Calculated properties

When ordered Mg0.25Hg0.375Zn0.375S in P3m1 is calculated with PET-OMAD-S (machine-learned potential), the bulk modulus is 62 GPa.

We ran PET-OMAD-S (machine-learned potential) on ordered Cd0.75Zn0.25S0.75Se0.25 in R3m and found that its bulk modulus is 61 GPa.

In experiments on Rh (Fm-3m), the bulk modulus is 270.4 GPa (298 K, isothermal). We ran SCAN on face-centered cubic metallic rhodium and found that its bulk modulus is 277 GPa.

When zinc-blende Si0.5Ge0.5 in F-43m is calculated with PBE, the bulk modulus is 74 GPa.

We ran PET-MAD-S 1.6 (machine-learned potential) on ordered MoGe0.75Sn0.25 in R3m and found that its bulk modulus is 127 GPa.

Experimentally, unstrained NiF2 (rutile, P42/mnm) has a bulk modulus of 120.71 GPa (300 K, adiabatic, Hill average from single-crystal elastic constants, ultrasonic pulse). When nickel difluoride (NiF2) in P4_2/mnm (at the lattice parameters of MnF2) is calculated with PBE, the bulk modulus is 37 GPa.

When WTiO5 in Pmn2_1 is calculated with PET-OMat-S (machine-learned potential), the bulk modulus is 158 GPa.

When V4CN3 in Pm-3m is calculated with PET-OMat-S (machine-learned potential), the bulk modulus is 303 GPa.

We ran LDA on MgZn2Se3 in P3m1 and found that its bulk modulus is 62 GPa.

In experiments on BN (R3m), the bulk modulus is 33.4 GPa (rhombohedral, energy-dispersive XRD). We ran rVV10 on r-boron nitride and found that its bulk modulus is 136 GPa.

When PdFe3 in P-6m2 is calculated with EAM (force field), the bulk modulus is 127 GPa.

When ZnO (P63mc) is measured, the bulk modulus is 143.6 GPa (ultrasonics). When zinc(II) oxide (ZnO) in F-43m is calculated with r²SCAN, the bulk modulus is 150 GPa.

We ran PET-OMat-S (machine-learned potential) on VSi5C5Sn in Cm and found that its bulk modulus is 165 GPa.

We ran PET-OMat-S (machine-learned potential) on VTiZrN3 in P3m1 and found that its bulk modulus is 245 GPa.

We ran MACE-MPA-0 (machine-learned potential) on lithium bismuthate (LiBiO3) in R3c and found that its bulk modulus is 80 GPa.

When ZnAg in Pm-3m (at the lattice parameters of HfZn) is calculated with PBEsol, the bulk modulus is 52 GPa.

We ran PET-OMAD-S (machine-learned potential) on NbMo2 in I4/mmm and found that its bulk modulus is 224 GPa.

We ran PET-OMat-S (machine-learned potential) on BiNi2Y2Sb in R3m and found that its bulk modulus is 83 GPa.

We ran PET-MAD-S 1.6 (machine-learned potential) on InYN2 in P4/mmm (at the lattice parameters of YScN2) and found that its bulk modulus is 200 GPa.

We ran LDA on NaLiBr2 in P4/mmm and found that its bulk modulus is 29 GPa.

We ran PBE on ordered Mg0.5Zn0.5O in Cm and found that its bulk modulus is 122 GPa.

We ran PBEsol on AgLaO2 in R-3m and found that its bulk modulus is 102 GPa.

We ran MACE-MPA-0 (machine-learned potential) on ordered Mg2Sn0.5Si0.5O4 in P3m1 and found that its bulk modulus is 96 GPa.

When K2Ca2Cl5Br in Cmmm is calculated with PET-MAD-S 1.6+D3(BJ) (machine-learned potential), the bulk modulus is 25 GPa.

When HfSi3C2Ge2 in Pm is calculated with PET-OMat-S (machine-learned potential), the bulk modulus is 117 GPa.

We ran EAM (force field) on Ni2CoFe in I-4m2 and found that its bulk modulus is 160 GPa.

Experimentally, RbI (rock-salt, Fm-3m) at ambient pressure has a bulk modulus of 10.5 GPa. When rubidium iodide (RbI) in P6_3/mmc (at 1 GPa, starting from the P63/mmc structure) is calculated with MACE-MPA-0+D3(BJ) (machine-learned potential), the bulk modulus is 15 GPa.

We ran PET-OMat-S (machine-learned potential) on Sn2Cu3Ni3 in Pmm2 and found that its bulk modulus is 137 GPa.

When Al3TiN4 in Pm is calculated with MACE-MPA-0 (machine-learned potential), the bulk modulus is 166 GPa.

In experiments on Ni (Fm-3m), the bulk modulus is 176 GPa (fcc, polycrystal). When nickel (Ni) in Fm-3m is calculated with PBEsol, the bulk modulus is 227 GPa.

We ran PBEsol on Zr2LaNaO6 in P4/mmm and found that its bulk modulus is 168 GPa.

We ran SevenNet-0 (machine-learned potential) on Pb4SSeTe2 in C2/m and found that its bulk modulus is 41 GPa.